First-principles data

Formula  Space group  Case  Functional  Remark  Result
HfVNb2N2  Amm2, orthorhombic  -  MACE-MPA-0 (machine-learned potential)  without LO-TO splitting  highest zone-center phonon 522 cm⁻¹
Lu6As3Sb2Bi  C2/m, monoclinic  -  SevenNet-0 (machine-learned potential)  -  lowest optical phonon at the zone centre (negative if imaginary) 36.42 cm⁻¹
CaLaIrZn  Amm2, orthorhombic  -1.5% [001] uniaxial strain  r2SCAN  -  density of states within about 0.2 eV of the Fermi level 0.614 states/eV per atom; mean Fermi velocity 3.787 10⁵ m/s; energy relative to the unstrained cell 0.935 meV/atom; uniaxial stress, positive in tension -0.905 GPa
ScIn3C3  P63/mmc  -  evGW0@r²SCAN  -  calculated band gap 0.9 eV
La2FeTiSe6  Fm-3m  -  MACE-MPA-0 (machine-learned potential)  without LO-TO splitting  highest zone-center phonon 260 cm⁻¹
Ta3Ti4  I4/mmm, tetragonal  -  PBEsol  -  lowest optical phonon at the zone centre (negative if imaginary) 54.08 cm⁻¹
ZrSn2S6  R-3, rhombohedral  -  r²SCAN+D3(BJ)  -  hole mass (harmonic mean over directions) 0.731 m_e
La5SeP4  R-3m, rhombohedral  -  PBEsol  -  density of states within about 0.2 eV of the Fermi level 0.244 states/eV per atom
Sr3MoS6  P21/c  -  HSE06  -  calculated band gap 0.7 eV
cesium lead triiodide  Cmcm, orthorhombic  -  HSE06  -  calculated band gap 3.1 eV
Cu2CdSiS2Se2  C2, monoclinic  -  PBEsol  -  transverse speed of sound in a polycrystal 2.363 km/s; elastic Debye temperature 290.0 K
TaNi2Al5  I4/mmm, tetragonal  at 6 GPa  r2SCAN  -  volume 13 Å³ per atom